{"formula": "hexagonal MnTe", "case": "neutral missing Te atom, 36-atom cell", "xc": "PBE", "density of states within about 0.4 eV of the Fermi energy [states/eV per atom]": 0.376, "spin polarization ratio near the Fermi energy [%]": 0.26, "net μ_spin per cell [Bohr magnetons]": 0.304, "maximum atom-resolved spin moment [Bohr magnetons]": 4.054}
{"formula": "hexagonal AlTi", "sg": "P-6m2", "case": "neutral missing Al atom, 36-atom cell", "xc": "WC", "density of states within about 0.4 eV of the Fermi energy [states/eV per atom]": 1.112}
{"formula": "cubic ZnMn", "sg": "Pm-3m", "case": "neutral Zn-on-Mn antisite defect, 32-atom cell", "xc": "PBEsol", "density of states within about 0.4 eV of the Fermi energy [states/eV per atom]": 0.618, "spin polarization ratio near the Fermi energy [%]": -32.46, "net μ_spin per cell [Bohr magnetons]": 41.98, "maximum atom-resolved spin moment [Bohr magnetons]": 3.015}
{"formula": "monoclinic InAg3Au", "sg": "Cm", "xc": "PBE", "density of states within about 0.4 eV of the Fermi energy [states/eV per atom]": 0.287}
{"formula": "orthorhombic ordered Sn0.3125Ge0.6875", "sg": "Pmm2", "case": "neutral missing Sn atom (site 1 of 3), 32-atom cell", "xc": "PBEsol", "density of states within about 0.4 eV of the Fermi energy [states/eV per atom]": 0.228}
{"formula": "SrLa3Si8", "sg": "C222", "xc": "PBEsol", "density of states within about 0.4 eV of the Fermi energy [states/eV per atom]": 0.444}
{"formula": "rhombohedral VCrO3", "sg": "R3c", "xc": "r²SCAN", "density of states within about 0.4 eV of the Fermi energy [states/eV per atom]": 0.258, "spin polarization ratio near the Fermi energy [%]": -100, "maximum atom-resolved spin moment [Bohr magnetons]": 2.312}
{"formula": "gray tin (Sn)", "xc": "LDA", "density of states within about 0.4 eV of the Fermi energy [states/eV per atom]": 0.053, "modulus of rigidity (Hill average) [GPa]": 27.72, "E_VRH [GPa]": 69.18, "elastic constant C11 [GPa]": 72.32, "elastic constant C12 [GPa]": 32.39, "elastic constant C44 [GPa]": 34.54, "measured": "C11 = 69 GPa (semiconducting form), C12 = 29 GPa (diamond), C44 = 36.2 GPa (gray tin); Sn (I41/amd): shear modulus = 20 GPa; Sn (β, I41/amd): Young's modulus = 49.9 GPa (293 K)"}
{"formula": "monoclinic PtSSe", "sg": "P2/m", "case": "Sb-on-Se substitution, 12.5% Sb", "xc": "PBE+D3(BJ)", "density of states within about 0.4 eV of the Fermi energy [states/eV per atom]": 0.223}
{"formula": "orthorhombic Mo2TiHfSi4", "sg": "Pmm2", "case": "Ge-on-Si substitution (next to 2 Hf, 3 Mo, 6 Si and 1 Ti), 6.25% Ge", "xc": "PBE", "density of states within about 0.4 eV of the Fermi energy [states/eV per atom]": 0.613}
{"formula": "CoV2O4", "sg": "Fd-3m", "case": "neutral Li interstitial, 28-atom cell", "xc": "PBEsol", "remark": "doubtful", "density of states within about 0.4 eV of the Fermi energy [states/eV per atom]": 0.743, "spin polarization ratio near the Fermi energy [%]": -36.10, "maximum atom-resolved spin moment [Bohr magnetons]": 1.958}
{"formula": "monoclinic ordered WS0.75Te1.25", "sg": "Pm", "case": "Ta-on-W substitution (site 3 of 4), 25% Ta", "xc": "r2SCAN+rVV10", "density of states within about 0.4 eV of the Fermi energy [states/eV per atom]": 0.316}
{"formula": "orthorhombic Ti3NbO8", "sg": "Cmmm", "xc": "GFN1-xTB (tight binding)", "density of states within about 0.4 eV of the Fermi energy [states/eV per atom]": 0.604}
{"formula": "TiSi", "sg": "Cmmm", "case": "Ge substituting for Si, 25% Ge", "xc": "PBE", "density of states within about 0.4 eV of the Fermi energy [states/eV per atom]": 0.609}
{"formula": "tetragonal Al5CuW2", "sg": "P4/mmm", "case": "neutral interstitial H atom, 32-atom cell", "xc": "r²SCAN", "density of states within about 0.4 eV of the Fermi energy [states/eV per atom]": 0.153}
{"formula": "monoclinic Ta3Ge2Si4", "sg": "C2", "case": "neutral Ge-on-Si antisite defect (next to 2 Ge, 7 Si and 5 Ta), 27-atom cell", "xc": "PBE", "density of states within about 0.4 eV of the Fermi energy [states/eV per atom]": 0.313}
{"formula": "orthorhombic WMoTa2Ti4Si8", "sg": "Amm2", "xc": "r²SCAN", "density of states within about 0.4 eV of the Fermi energy [states/eV per atom]": 0.430, "alloy formation enthalpy from the Pmm2 parent compounds Ti2TaMoSi4 and Ti2TaWSi4 [meV per atom]": -0.314}
{"formula": "monoclinic Hf3CN2", "sg": "P2/m", "case": "S-on-N substitution (site 1 of 3), 1 in 8", "xc": "rSCAN", "density of states within about 0.4 eV of the Fermi energy [states/eV per atom]": 0.257}
{"formula": "tetragonal Pd8Ba4PN3Sb4", "sg": "I4mm", "xc": "PBEsol", "density of states within about 0.4 eV of the Fermi energy [states/eV per atom]": 0.624}
{"formula": "NbN", "sg": "P-3m1", "xc": "AM05", "density of states within about 0.4 eV of the Fermi energy [states/eV per atom]": 0.314}
{"formula": "bcc Cr", "xc": "PBE", "remark": "doubtful", "density of states within about 0.4 eV of the Fermi energy [states/eV per atom]": 0.756}
{"formula": "hexagonal WAs", "sg": "P6_3mc", "case": "(10-10) surface, 10.5 Å film", "xc": "revPBE", "density of states within about 0.4 eV of the Fermi energy [states/eV per atom]": 0.492}
{"formula": "rhombohedral ordered Si0.5Ge0.25Sn0.25", "sg": "R3m", "xc": "PBE", "density of states within about 0.4 eV of the Fermi energy [states/eV per atom]": 0.099}
{"formula": "monoclinic SnNbS4", "sg": "P2/m", "xc": "LAK", "density of states within about 0.4 eV of the Fermi energy [states/eV per atom]": 0.343}
{"formula": "orthorhombic Y5Gd", "sg": "Amm2", "case": "Sc-on-Gd substitution, 25% Sc", "xc": "vdW-DF-cx+U", "density of states within about 0.4 eV of the Fermi energy [states/eV per atom]": 1.594, "spin polarization ratio near the Fermi energy [%]": -0.20, "net μ_spin per cell [Bohr magnetons]": 24.86, "maximum atom-resolved spin moment [Bohr magnetons]": 7.104}
{"formula": "face-centered cubic Zr", "case": "neutral interstitial H atom, 27-atom cell", "xc": "PBEsol", "density of states within about 0.4 eV of the Fermi energy [states/eV per atom]": 1.356}
{"formula": "Y2C2IBr", "case": "Se-on-Br substitution in a sheet, 1 in 4", "xc": "r²SCAN", "density of states within about 0.4 eV of the Fermi energy [states/eV per atom]": 0.227}
{"formula": "trigonal Sn2NbS4Se2", "sg": "P3m1", "case": "Sb-on-Se substitution (next to 3 Sn), 1 in 8", "xc": "PBE+D3(BJ)", "density of states within about 0.4 eV of the Fermi energy [states/eV per atom]": 0.325}
{"formula": "Ti3C2Ge MAX phase", "case": "Sb-on-Ge substitution, 1 in 8", "xc": "r²SCAN", "density of states within about 0.4 eV of the Fermi energy [states/eV per atom]": 0.313}
{"formula": "orthorhombic InAu3", "sg": "Pmmn", "case": "Sn-on-In substitution, 25% Sn", "xc": "PBEsol", "density of states within about 0.4 eV of the Fermi energy [states/eV per atom]": 0.323}
{"formula": "Ta3B2", "sg": "P4/mbm", "case": "neutral B vacancy, 30-atom cell", "xc": "r²SCAN", "density of states within about 0.4 eV of the Fermi energy [states/eV per atom]": 0.339}
{"formula": "θ-CuGa2", "sg": "P4/mmm", "case": "Pt substituting for Cu, under -0.75% of biaxial strain in the (001) plane, 25% Pt", "xc": "rSCAN", "density of states within about 0.4 eV of the Fermi energy [states/eV per atom]": 0.245}